hydroxylated (101) face of α-cristobalite SiO<sub>2</sub> with 4.9 OH nm⁻² present as single silanols, band of the antisymmetric N-C stretch of CH3 bonded to N (mixed with the rock of CH3 bonded to C; 2 modes per cell) at the reacting site after the step O-H* + Mo(NtBu)2(NMe2)2 → O-Mo(NtBu)2(NMe2)* + HNMe2, cell area 1.6 nm² by PBEsol (remark: the product may have lower forms) → average length of the stretching bonds 1.449 angstrom